An ordered monolayer of the carboxylic acid C5H10O2 (R-COOH → RCOO* + ½ H2, R = butyl) on bare Cu(110) (4.46 molecules per nm², 2 per cell) was studied in BEEF-vdW on rev-vdW-DF2 geometries (remark: this kind of calculation missed its lab check; such changes were mostly too negative; a thicker slab binds a little more weakly), where its WF shift vs. uncoated substrate equals -0.15 eV.
An ordered monolayer of the sulfonic acid C4H10O3S (R-SO3H → RSO3* + ½ H2, R = butyl) on pristine Ir(111) (5.24 molecules/nm², 1 per cell) was studied in rev-vdW-DF2 (remark: this kind of calculation missed its lab check; such changes were mostly too negative), where its WF shift vs. uncoated substrate equals -3.64 eV.
Within rev-vdW-DF2, an ordered monolayer of the carboxylic acid C13H23F3O2 (R-COOH → RCOO* + ½ H2, R = 12,12,12-trifluorododecyl) on bare Ag(111) (3.47 molecules per nm², 1 per cell) (remark: this kind of calculation missed its lab check; such changes were mostly too negative) is found to have a WF shift vs. uncoated substrate of 0.44 eV.
An ordered monolayer of the sulfonic acid C8H18O3S (R-SO3H → RSO3* + ½ H2, R = octyl) on pristine Au(111) (3.43 molecules/nm², 1 per cell) was studied in optB88-vdW on rev-vdW-DF2 geometries (remark: this kind of calculation missed its lab check; such changes were mostly too negative; noisy by about 0.05 eV; without the herringbone reconstruction), where its WF shift vs. uncoated substrate equals 0.69 eV.
Within optB88-vdW on rev-vdW-DF2 geometries, an ordered monolayer of the phosphonic acid C6H6F9O3P (R-PO(OH)2 → RPO3H* + H*, R = 1H,1H,2H,2H-perfluorohexyl, H* on a surface anion) on wurtzite ZnO, clean (10-10) surface (2.39 molecules/nm², 2 per cell) (remark: this kind of calculation missed its lab check; such changes were mostly too negative) is found to have a coating-induced vacuum level shift without band bending of 0.90 eV.
An ordered monolayer of the phosphonic acid C11H23O3P (R-PO(OH)2 → RPO3H* + ½ H2, R = undec-10-enyl) on pristine Al(111) (4.84 molecules/nm², 1 per cell) was studied in r2SCAN+rVV10 on rev-vdW-DF2 geometries (remark: this kind of calculation missed its lab check; such changes were mostly too negative; a thicker slab binds a little more weakly), where its WF shift vs. uncoated substrate equals -1.85 eV.
Within BEEF-vdW on rev-vdW-DF2 geometries, an ordered monolayer of the thiol C2H6S (R-SH → RS* + H*, R = ethyl, H* on a surface anion) on pristine GaN(10-10) (4.06 molecules/nm², 2 per cell) (remark: this kind of calculation missed its lab check; such changes were mostly too negative) is found to have a coating-induced vacuum level shift without band bending of -0.78 eV.
An ordered monolayer of the carboxylic acid C13H10O2 (R-COOH → RCOO* + ½ H2, R = biphenyl-4-yl) on pristine Ta(110) (5.21 molecules/nm², 2 per cell) was studied in r2SCAN+rVV10 on rev-vdW-DF2 geometries (remark: this kind of calculation missed its lab check; such changes were mostly too negative; a carboxylate has bent over, and binds through its carbon too), where its WF shift vs. uncoated substrate equals -1.67 eV.
An ordered monolayer of the phosphonic acid C7H9O3P (R-PO(OH)2 → RPO3H* + H*, R = benzyl, H* on a surface anion) on clean (-111) surface of monoclinic ZrO2 (4.51 molecules/nm², 2 per cell) was studied in rev-vdW-DF2 (remark: this kind of calculation missed its lab check; such changes were mostly too negative; a proton has passed between the heads, so the equation gives their average form), where its coating-induced vacuum level shift without band bending equals -0.84 eV.
Within rev-vdW-DF2, an ordered monolayer of the phosphonic acid C11H26NO3P (R-PO(OH)2 → RPO3H* + ½ H2, R = 11-aminoundecyl) on pristine Ni(111) (4.81 molecules/nm², 1 per cell) (remark: this kind of calculation missed its lab check; such changes were mostly too negative) is found to have a WF shift vs. uncoated substrate of -1.88 eV.
An ordered monolayer of the phosphonic acid C7H9O3P (R-PO(OH)2 → RPO3H* + H*, R = benzyl, H* on a surface anion) on clean rutile TiO2(110) (3.49 molecules/nm², 2 per cell) was studied in r2SCAN+rVV10 on rev-vdW-DF2 geometries (remark: this kind of calculation missed its lab check; sensitive to the slab's thickness; such changes were mostly too negative; protons moved, so the layer isn't quite the equation's product), where its coating-induced vacuum level shift without band bending equals -1.52 eV.
Within r2SCAN+rVV10 on rev-vdW-DF2 geometries, an ordered monolayer of the amine C6H7N (R-NH2 → RNH2*, R = phenyl) on pristine Pt(111) (5 molecules/nm², 2 per cell) (remark: this kind of calculation missed its lab check; such changes were mostly too negative; not every molecule is bonded to the surface) is found to have a WF shift vs. uncoated substrate of -2.12 eV.